Calculated properties

According to r2SCAN, C1 Co1 In1 Mn2 (P4/mmm) has a shear modulus of 80.9 GPa, a Young's modulus of 206 GPa, a Poisson ratio of 0.27, a density of 7.70 g/cm³, a hydrostatic bulk modulus of 149 GPa and a universal anisotropy index of 0.09.
According to r2SCAN, Ag1 Au10 Ba1 (Pmmm) has a field gradient Vzz (Ba) of 7.43 ×10²¹ V/m², a field gradient's asymmetry (Ba) of 0.65, a quadrupole coupling size (Ba) of 42.4 MHz, a highest NQR line (Ba) of 22.6 MHz, a field gradient Vzz (Ag) of 5.10 ×10²¹ V/m² and a field gradient's asymmetry (Ag) of 0.56.
According to r2SCAN, Bi1 Ti1 Zr2 (P4/mmm) has a volume of 22.3 Å³ per atom.
At the r²SCAN shifted to the HSE06 gap level, I1 O6 Rb1 Ti1 (P312) shows a refractive index at long wavelengths of 1.83, an electronic permittivity of 3.33, a refractive index at 589 nm of 1.87, a birefringence at long wavelengths of 0.129, a birefringence at 589 nm of 0.147 and a Abbe number of 27.
According to HSE06, trigonal Rb2GeF6 has a computed band gap of 8.69 eV.
At the r2SCAN level, In4 Pd1 Rh2 (I4/mmm) shows a states at the Fermi level per eV per atom of its element (Rh 4d) of 0.56, a states at the Fermi level per eV per atom of its element (Pd 4d) of 0.19, a states at the Fermi level per eV per atom of its element (In 5s) of 0.040 and a states at the Fermi level per eV per atom of its element (In 5p) of 0.29.
At the r²SCAN+rVV10 level, Cs5 Pt1 Sb2 (R-3m) shows a nearest neighbours (Pt–Sb) of 2.58 Å, a nearest neighbours (Cs–Pt) of 3.73 Å, a nearest neighbours (Cs–Sb) of 3.74 Å and a nearest neighbours (Cs–Cs) of 3.92 Å.
At the r²SCAN+rVV10 level, Au1 Eu1 Gd1 Te3 (P21/m) shows a nearest neighbours (Au–Te) of 2.78 Å, a nearest neighbours (Gd–Te) of 3.05 Å and a nearest neighbours (Eu–Te) of 3.25 Å.
At the r²SCAN+rVV10 level, Cs1 Rb1 S4 W1 (P21/m) shows a computed band gap of 2.41 eV.
According to r2SCAN, La1 Se6 Y5 (C2/m) has an electrons per atom (filled shells, La 5d) of 2.3, an electrons per atom (filled shells, La 4f) of 0.2, a band centre from the Fermi level (filled shells, La 4f) of -2.32 eV, an electrons per atom (filled shells, Y 4d) of 2.2, an electrons per atom (filled shells, Se 4p) of 4.6 and a band centre from the Fermi level (filled shells, Se 4p) of -5.15 eV.
According to r2SCAN, Ac1 Ir1 O6 Sc1 (P312) has an electron effective mass of 7.10 electron masses.
According to r2SCAN, Bi1 Cl1 Mn1 S2 (Pnma) has a distance to the next valence band of its spin of 0.00 eV.
At the r2SCAN level, Ga1 Ir1 Mg2 (P63/mmc) shows an interband ε2 (3 eV) of 7.7 and an interband ε2 (5 eV) of 7.6.
According to r²SCAN+rVV10, Cs2 Cu1 I3 (C2/c) has a formation energy of -1.24 eV per atom.
According to r2SCAN, ThCr2Si2-type LaCo2Si2 (I4/mmm) has an elastic constant (C11) of 228 GPa, an elastic constant (C12) of 49.8 GPa, an elastic constant (C13) of 79.7 GPa, an elastic constant (C33) of 131 GPa, an elastic constant (C44) of 97.2 GPa and an elastic constant (C66) of 82.7 GPa.
According to r2SCAN, Sr2Mg7 (R-3m) has an interband ε2 (0.5 eV) of 78, an interband ε2 (0.75 eV) of 56, an interband ε2 (1 eV) of 34, an interband ε2 (1.25 eV) of 23, an interband ε2 (1.5 eV) of 19 and an interband ε2 (2 eV) of 12.
According to r2SCAN, Al1 Ge4 Sr2 Zn3 (P-4m2) (remark: metallic, and in good metals electrons carry most of the heat) has a bulk over shear modulus of 1.80, a longitudinal sound speed of 4.48 km/s, a transverse sound speed of 2.53 km/s, a mean sound speed of 2.82 km/s, a Debye temperature of 306 K and a minimum lattice thermal conductivity of 0.71 W/(m K).
At the r2SCAN level, Li3 N4 Nb1 Sr2 (Pnnm) shows an electrons per atom (filled shells, Nb 4d) of 3.2, a band centre from the valence band top (filled shells, Nb 4d) of -2.51 eV, an electrons per atom (filled shells, N 2p) of 4.5 and a band centre from the valence band top (filled shells, N 2p) of -1.50 eV.
At the r2SCAN level, B2 Pt8 Si1 (C2/m) shows a mean Bader basin volume (Pt) of 17.2 Å³, a mean Bader basin volume (Si) of 6.9 Å³ and a mean Bader basin volume (B) of 6.0 Å³.
According to HSE06, Mg3 Mn4 S8 (C2/m) has a computed gap of one spin of 2.43 eV.
At the HSE06 level, Ag1 Ba1 S1 Sc1 Se2 (Cmcm) shows a computed least direct gap of 2.19 eV and a computed band gap with spin-orbit coupling of 1.82 eV.
According to r2SCAN, Ag1 Si1 Sr1 (P-6m2) has an absorption of a small sphere in water (400 to 700 nm) of 38 μm²/μm³ and an absorption of a small sphere in water (700 to 1350 nm) of 7.0 μm²/μm³.
According to r²SCAN+U+rVV10, I5 Mn1 Rb1 Sr1 (C2/c) has a mean Bader basin volume (Rb) of 31.9 Å³, a mean Bader basin volume (Sr) of 20.6 Å³, a mean Bader basin volume (Mn) of 16.6 Å³ and a mean Bader basin volume (I) of 58.0 Å³.
At the r²SCAN+U level, Cl5 Cu1 K1 V1 (C2/c) shows a formation energy of -1.46 eV per atom.